With N12, we obtain for L12 Fe3Pt [Pm-3m] (remark: doubtful: it includes the strain energy of another functional's geometry) a formation energy from the elements of 0.00 eV per atom.
With GGA-PBEsol, we obtain for ZnGePAs [Cc] a formation energy from the elements of -0.17 eV per atom.